First-principles data

Calculations on an In atom (neighbours O at 2.10, 2.11, 2.13 and 2.14 Å; nearest metal In at 3.12 Å; 2.18 Å from the defect) with the most spin in its sphere at an O vacancy (charge +1; the missing O was bonded to 2 In, 1 Ga and 1 Zn; nearest metals Ga at 1.9 Å, Zn at 2.0 Å, In at 2.2 Å, In at 2.3 Å and In at 3.7 Å) in amorphous InGaZnO4 generated with a cooling rate of 270 K/ps with r2SCAN (remark: a learned potential made the glass; it may ionize in a larger cell; this form is never the stable one in HSE06) yield a l = 0 component of the spin population in the atom's PAW augmentation sphere of 0.048 electrons, a p-electron spin moment of the atom within its PAW sphere of 0.020 electrons and a spin-up minus spin-down d occupation in the atom's PAW sphere of 0.004 electrons.